formula, space group, case, method, remark, result
spinel zinc gallium oxide, -, zinc self-interstitial (Znᵢ), r2SCAN with HSE06 band edges, further charges may be stable, trap level E_t − E_v (+2/+1) 4.27 eV; trap depth E_c − E_t (+2/+1) 0.13 eV; trap level E_t − E_v (+1/0) 4.37 eV; donor ionization energy (+1/0) 0.03 eV
ordered In₀.₇₅Al₀.₂₅P, P4̄3m, "(100)-oriented surface, terminated by half a layer of In over 2 P", r2SCAN, -, outward relaxation of surface In atoms relative to the slab center -1.11 angstrom
molybdenum sulfoselenide (MoSeS), P3̄m1, "fluorine at the sulfur position (FS), in the growth environment that most promotes this defect", r2SCAN+rVV10 with HSE06 band edges, -, defect formation energy at mid-gap 1.43 eV
SiSeS, P2₁/c, fluorine at the sulfur position (FS), r2SCAN+rVV10 with HSE06 band edges, -, trap level E_t − E_v (+1/0) 1.54 eV; donor ionization energy (+1/0) 2.15 eV; acceptor ionization energy (0/-1) 2.17 eV; trap depth E_c − E_t (0/-1) 1.53 eV